Simulation summary

At the r2SCAN level, Zr2Zn2Ga (space group P4/mbm, no. 127) shows an ε2 at 0.5 eV excluding the intraband (Drude) term of 34, an ε2 at 0.75 eV excluding the intraband (Drude) term of 22, an ε2 at 1 eV excluding the intraband (Drude) term of 25, an ε2 at 1.25 eV excluding the intraband (Drude) term of 29, an ε2 at 1.5 eV excluding the intraband (Drude) term of 28 and an ε2 at 2 eV excluding the intraband (Drude) term of 23.

According to r²SCAN+rVV10, Sr2Au2SbAs (space group P-6m2) has an ε2 at 0.5 eV excluding the intraband (Drude) term of 5.2, an ε2 at 0.75 eV excluding the intraband (Drude) term of 8.9, an ε2 at 1 eV excluding the intraband (Drude) term of 7.7, an ε2 at 1.25 eV excluding the intraband (Drude) term of 6.1, an ε2 at 1.5 eV excluding the intraband (Drude) term of 5.6 and an ε2 at 2 eV excluding the intraband (Drude) term of 17.

At the r2SCAN level, Nb2Pd6Pt (space group C2/m) shows an ε2 at 0.5 eV excluding the intraband (Drude) term of 80, an ε2 at 0.75 eV excluding the intraband (Drude) term of 63, an ε2 at 1 eV excluding the intraband (Drude) term of 45, an ε2 at 1.25 eV excluding the intraband (Drude) term of 40, an ε2 at 1.5 eV excluding the intraband (Drude) term of 35 and an ε2 at 2 eV excluding the intraband (Drude) term of 28.

According to r2SCAN, UHfN2 (space group R-3m) has an ε2 at 0.5 eV excluding the intraband (Drude) term of 43, an ε2 at 0.75 eV excluding the intraband (Drude) term of 54, an ε2 at 1 eV excluding the intraband (Drude) term of 33, an ε2 at 1.25 eV excluding the intraband (Drude) term of 24, an ε2 at 1.5 eV excluding the intraband (Drude) term of 17 and an ε2 at 2 eV excluding the intraband (Drude) term of 9.6.